formula	symmetry	theory	result
InKP	C2/m	r²SCAN+rVV10	nearest-neighbour In–P distance 2.63 Å; nearest-neighbour K–P distance 3.24 Å
MgCu5	C2/m	r2SCAN	volume-normalised absorption cross-section of a small spherical particle in water over 400–700 nm 30 μm²/μm³; volume-normalised absorption cross-section of a small spherical particle in water over 700–1350 nm 0.96 μm²/μm³
AlGa₃Zn₄La₂	P4̄m2	r2SCAN	density of states at the Fermi energy 0.29 per eV per atom
InTl₄Y₅	P4/mmm	r2SCAN	ρ × λ (worst axis) 31.2 ×10⁻¹⁶ Ω m²; spin polarization of the current 0.0 %